Calculated properties

| compound | space group | case | method | average volume per atom [Å3/atom] |
|---|---|---|---|---|
| hafnium nitride Hf3N2 | R3m | +1.5% (0001) biaxial strain | MACE-MPA-0 (machine-learned potential) | 14.2 |
| gold indium oxide AuInO2 | P3m1 | - | GGA-PBEsol | 16.5 |
| hafnium vanadium aluminum silicide Hf3VAlSi3 | Pm | - | GGA-PBEsol | 16.2 |
| ordered AlP0.5As0.5 | R3m | +3% (0001) biaxial strain | GGA-PBE | 23.2 |